Crystal; Symmetry; Functional; Remark; Result
Hg1 Pt1; P4/mmm; DFT-PBEsol; -; incompressibility 179 GPa
C2 Mo1 Tc2 (101̄5) surface; P6₃/mmc; DFT-r2SCAN; -; electron work function 4.45 eV
O1 Ta3; R3̄c; Meep, on r²SCAN; -; "ER of the wire-grid polarizer (WGP) at 248 nm 30.7 dB; transmission of the wire grid at 248 nm 48 %"
Al1 Co2 Rh3 S8 (101̄4) surface; R3̄m; r²SCAN+rVV10; may be polar; surface energy 1.30 J/m²